Computed values

When Sr2TiRuO6 (Fm-3m, cubic) is calculated with GGA-PBEsol (remark: doubtful: the cell and its end members may not have kept one structure), the energy of mixing from SrTiO3 and SrRuO3 in the Pm-3m structure is -36.34 meV/atom.